First-principles data

With r2SCAN+rVV10, we obtain for Y in place of Hf paired with a vacancy of O at the 180° domain wall on (100) in polar orthorhombic (Pca21) HfO2 (with the tetragonal pattern kept and the polar layers in register, charge +1, defect at (0, 0, 0) and (0.25, -0.25, -0.25) of the non-polar parent's cell, 3-fold O site, one defect per 51 Å² of wall) a smallest Y bond length, most stable domain-wall configuration of 2.16 angstrom, an Y Bader charge at the energetically favoured wall site of 2.24 e, a shortest bond distance around Y in the more stable domain of 2.18 angstrom and a Q_B(Y), lower-energy domain of 2.22 e. With r2SCAN+rVV10, we obtain for Y in place of Zr paired with a vacancy of O at the 180° domain wall on (100) in polar orthorhombic (Pca21) ZrO2 (with the tetragonal pattern reversed and the polar layers in register, charge +1, defect at (0, 0, 0) and (0.25, -0.25, -0.25) of the non-polar parent's cell, 3-fold O site, one defect per 51 Å² of wall) a smallest Y bond length, most stable domain-wall configuration of 2.13 angstrom, an Y Bader charge at the energetically favoured wall site of 2.24 e, a shortest bond distance around Y in the more stable domain of 2.12 angstrom and a Q_B(Y), lower-energy domain of 2.23 e. Calculations on an Y_Hf + V_O complex at the (010)-plane 180° domain wall in Pca2₁ orthorhombic Hf0.5Zr0.5O2 (tetragonal displacement pattern kept, polar layers unshifted, cations ordered on alternate (001) planes, +1 charge state, defect at (x, y, z) = (0, 0, 0) and (-0.25, -0.25, 0.25) of the nonpolar parent cell, 3-fold O site, areal defect density 1/(53 Å²) on the wall) with r2SCAN+rVV10 yield a smallest Y bond length, most stable domain-wall configuration of 2.18 angstrom, an Y Bader charge at the energetically favoured wall site of 2.24 e, a shortest bond distance around Y in the more stable domain of 2.17 angstrom and a Q_B(Y), lower-energy domain of 2.22 e.